process H2O + Si(OH)3(GeH3) → Si(OH)4 + GeH4 in the aqueous phase, 1 mol dm⁻³ in pure water, undissociated forms, no explicit solvent by ωB97M-V/C-PCM//B3LYP-D4 (remark: checked against only a few measurements) → ΔG_rxn at 25 °C -115.7 kJ/mol
transformation of W(O)2(OH)(OW(O)2(OH)) into W(O)2Br(OH) and W(O)2(OH)2 by reaction with HBr under aqueous conditions, 1 mol dm⁻³ in pure water, undissociated forms, no explicit solvent by r2SCAN-D4/SMD//B3LYP-D4 (remark: checked against only a few measurements) → ΔG_rxn at 25 °C -5.3 kJ/mol
the aqueous reaction HCl + Nb(O)(OH)2(NHNb(O)(OH)2) → Nb(O)(OH)2(NH2) + Nb(O)Cl(OH)2, undissociated molecules at 1 mol/L in pure water, no explicit solvent by r2SCAN-D4/SMD//B3LYP-D4 (remark: checked against only a few measurements) → ΔG_rxn at 25 °C -89.8 kJ/mol
aqueous reaction H2O + [B(OH)3(OSiH3)]⁻ → [B(OH)4]⁻ + SiH3(OH), 1 mol dm⁻³ in pure water, undissociated forms, no explicit solvent by r2SCAN-D4/SMD//B3LYP-D4 (remark: checked against only a few measurements) → ΔG_rxn at 25 °C 7.7 kJ/mol